WMoO<sub>6</sub> in P4/n, tetragonal by DFT-PBEsol (remark: doubtful) → directionally averaged hole effective mass (harmonic mean) 1.795 m_e
Sc<sub>2</sub>InGaO<sub>6</sub> in R3, rhombohedral by DFT-PBE → directionally averaged hole effective mass (harmonic mean) 1.811 m_e, Voigt–Reuss–Hill shear modulus 70.28 GPa, Young's modulus (Voigt–Reuss–Hill average) 185.3 GPa, C11 287.8 GPa, C12 145.6 GPa
zinc dichloride (ZnCl<sub>2</sub>) in R-3m, rhombohedral by LDA+SOC (remark: doubtful) → directionally averaged hole effective mass (harmonic mean) 1.672 m_e
Y<sub>3</sub>AlO<sub>6</sub> in R3, rhombohedral by DFT (r2SCAN) (remark: doubtful) → directionally averaged hole effective mass (harmonic mean) 2.242 m_e
As2Se3 in C2/m by revPBE+D3(BJ) → directionally averaged hole effective mass (harmonic mean) 0.199 m_e
Zn4STe2Se in Pmm2 by DFT (r2SCAN) → directionally averaged hole effective mass (harmonic mean) 0.265 m_e
Mg2Cd2SeTe3 in Amm2 by DFT (r2SCAN) → directionally averaged hole effective mass (harmonic mean) 0.341 m_e
BiAlO3 in R3m, +0.5% biaxial strain in the (0001) plane by DFT (LDA) → directionally averaged hole effective mass (harmonic mean) 1.387 m_e, strain energy per atom 0.735 meV/atom, average of the two in-plane principal stresses (tension taken as positive) 2.167 GPa
h-BN in P63/mmc, +1.6% uniaxial strain along [1-100], other dimensions held by rev-vdW-DF2 (remark: doubtful) → directionally averaged hole effective mass (harmonic mean) 0.967 m_e
HfTiO4 in Pmn21, at 2 GPa by vdW-DF-C09 → directionally averaged hole effective mass (harmonic mean) 1.962 m_e
In<sub>2</sub>GeSiO<sub>7</sub> in Cm, monoclinic, -1.5% [100] uniaxial strain by PBE+D3(BJ) (remark: doubtful) → directionally averaged hole effective mass (harmonic mean) 2.125 m_e
RbMg<sub>2</sub>AsSe in I-4m2, tetragonal, fixed RbCd<sub>2</sub>AsSe cell by BLYP (remark: doubtful) → directionally averaged hole effective mass (harmonic mean) 1.696 m_e